- BaSrCaB2O6 (Cm): DFT-LDA (remark: doubtful) harmonic mean of the directional hole effective masses 1.652 m_0
- tetragonal RbLiHgSe2 (rubidium lithium mercury selenide) (No. 119): TASK harmonic mean of the directional hole effective masses 0.591 m_0
- orthorhombic BAl3P3As (No. 25): DFT (PBEsol) harmonic mean of the directional hole effective masses 0.308 m_0, VRH shear modulus G 51.13 GPa, E_VRH 129.9 GPa, polycrystalline Poisson's ratio ν (Hill average) 0.270, empirically predicted hardness HV 7.721 GPa
- trigonal GaSc2In3N6 (gallium scandium indium nitride) (No. 156): r2SCAN meta-GGA (remark: doubtful) harmonic mean of the directional hole effective masses 0.500 m_0